Calculated properties

compound  case  method  remark  thermodynamic energy threshold E_thr at 0 K [eV]
gas-phase dissociative ionization e⁻ + InMe(PH3) → In(PH3) + CH3⁺ + 2 e⁻  -  r2SCAN-D4//ωB97X-D3(BJ)  not checked against measurements  12.14
the gas-phase dissociative electron attachment e⁻ + NMe2Pr → CH3NCH2CH2CH3 + CH3⁻  parent molecule: N,N-dimethylpropylamine  B2GP-PLYP-D3(BJ)//ωB97X-D3(BJ)  not checked against measurements  3.22
dipolar dissociation (DD) channel e⁻ + Zr(SiH3)Cl3 → [SiH3]⁻ + [ZrCl3]⁺ + e⁻ (gas phase)  -  r2SCAN-D4//ωB97X-D3(BJ)  not checked against measurements  8.73
gas-phase dissociative electron attachment e⁻ + MgH(OMe) → MgH + OCH3⁻  -  ωB97M-V//ωB97X-D3(BJ)  not checked against measurements  2.70
the gas-phase dissociative electron attachment e⁻ + SnHBr3 → SnHBr2⁻ + Br  -  PBE0-D3(BJ)//ωB97X-D3(BJ)  not checked against measurements  -0.08
the gas-phase dissociative ionization e⁻ + WOS → WS⁺ + O + 2 e⁻  -  ωB97M-V//ωB97X-D3(BJ)  not checked against measurements; a ground state's spin is unsure; spin-contaminated  14.48
the gas-phase dissociative ionization e⁻ + GeH3(SiMe3) → GeH3 + SiMe3⁺ + 2 e⁻  -  B2GP-PLYP-D3(BJ)//ωB97X-D3(BJ)  not checked against measurements  9.43
the gas-phase dissociative electron attachment e⁻ + Si(OMe) → Si⁻ + OCH3  -  r2SCAN-D4//ωB97X-D3(BJ)  not checked against measurements  2.84
ionizing collision of an electron with a free GeHBr2 molecule producing GeHBr + Br⁺ + 2e  -  r2SCAN-D4//ωB97X-D3(BJ)  not checked against measurements  14.09
gas-phase dissociative ionization e⁻ + Et2O → CH3CHOCH2CH3 + H⁺ + 2 e⁻  parent molecule: diethyl ether  PBE0-D3(BJ)//ωB97X-D3(BJ)  -  17.46
gas-phase dissociative ionization e⁻ + WO2(OEt)2 → WO2(OEt) + OEt⁺ (rearranged) + 2 e⁻  -  r2SCAN-D4//ωB97X-D3(BJ)  not checked against measurements  10.97
the gas-phase ion-pair formation e⁻ + CH2=NH → CH2⁺ + NH⁻ + e⁻  parent molecule: methanimine  B2GP-PLYP-D3(BJ)//ωB97X-D3(BJ)  not checked against measurements  16.61
gas-phase ion-pair formation e⁻ + PMe2(iPr) → PMe(iPr)⁺ + CH3⁻ + e⁻  -  PBE0-D3(BJ)//ωB97X-D3(BJ)  not checked against measurements  10.43
reaction AgH(g) + e⁻ → Ag⁺(g) + H⁻(g) + e⁻  -  ωB97M-V//ωB97X-D3(BJ)  not checked against measurements  8.87
gas-phase dissociative ionization e⁻ + TiCpBr → TiCp⁺ + Br + 2 e⁻  -  PBE0-D3(BJ)//ωB97X-D3(BJ)  not checked against measurements  10.34
the gas-phase dissociative electron attachment e⁻ + CH3CO → CO + CH3⁻  parent molecule: acetyl radical  r2SCAN-D4//ωB97X-D3(BJ)  not checked against measurements  0.79
gas-phase dissociative ionization e⁻ + SiMe3(OEt) → SiMe2(OEt)⁺ + CH3 + 2 e⁻  -  ωB97M-V//ωB97X-D3(BJ)  not checked against measurements  9.81
gas-phase ion-pair formation e⁻ + ZrCl2(OMe) → ZrCl(OMe)⁺ + Cl⁻ + e⁻  -  ωB97M-V//ωB97X-D3(BJ)  not checked against measurements  8.23
gas-phase dissociative ionization e⁻ + TiCp(OH)2 → Ti(OH)2 + Cp⁺ + 2 e⁻  -  ωB97M-V//ωB97X-D3(BJ)  not checked against measurements  12.32
reaction GeF(NH2)2(g) + e⁻ → GeF(NH2)⁻(g) + NH2(g)  -  CCSD(T)//ωB97X-D3(BJ)  not checked against measurements  1.25
gas-phase electron-impact dissociative ionization e + Pt(CO)2 → Pt(CO)⁺ + CO + 2e  -  B2GP-PLYP-D3(BJ)//ωB97X-D3(BJ)  not checked against measurements  11.49
electron-impact dissociative attachment of FeBr(CO) gas forming Fe(CO) and Br⁻  -  PBE0-D3(BJ)//ωB97X-D3(BJ)  not checked against measurements; a ground state's spin is unsure  1.02
gas-phase dissociative ionization e⁻ + Sc(vinyl)Cl2 → Sc(vinyl)Cl + Cl⁺ + 2 e⁻  -  r2SCAN-D4//ωB97X-D3(BJ)  not checked against measurements  18.36
the gas-phase ion-pair formation e⁻ + Ti(MeCp)I3 → Ti(MeCp)I2⁺ + I⁻ + e⁻  -  B2GP-PLYP-D3(BJ)//ωB97X-D3(BJ)  not checked against measurements  6.84
the gas-phase dissociative electron attachment e⁻ + CFBrI → CFI + Br⁻  -  r2SCAN-D4//ωB97X-D3(BJ)  not checked against measurements  -1.04
ionizing collision of an electron with a free CoHCl molecule producing CoH + Cl⁺ + 2e  -  CCSD(T)//ωB97X-D3(BJ)  not checked against measurements; spin-contaminated  17.01
the gas-phase ion-pair formation e⁻ + MeNO2 → NO2⁻ + CH3⁺ + e⁻  parent molecule: nitromethane  r2SCAN-D4//ωB97X-D3(BJ)  not checked against measurements  10.47
the gas-phase dissociative ionization e⁻ + Nb(OEt)4 → Nb(OEt)3⁺ + OEt + 2 e⁻  -  r2SCAN-D4//ωB97X-D3(BJ)  not checked against measurements; a structure keeps a stray imaginary mode  9.18
electron-impact dissociative attachment of HfO(OH) gas forming Hf(OH) and O⁻  -  B2GP-PLYP-D3(BJ)//ωB97X-D3(BJ)  not checked against measurements  6.12
gas-phase dissociative ionization e⁻ + ZnEtPh → ZnPh⁺ + C2H5 + 2 e⁻  -  r2SCAN-D4//ωB97X-D3(BJ)  not checked against measurements  9.81
gas-phase dissociative ionization e⁻ + c-C2H4O → C2H3O⁺ (SMILES [CH]1CO1) + H + 2 e⁻  parent molecule: ethylene oxide  CCSD(T)//ωB97X-D3(BJ)  -  11.94
reaction WF5(g) + e⁻ → WF4⁺(g) + F(g) + 2e⁻  -  ωB97M-V//ωB97X-D3(BJ)  not checked against measurements  13.65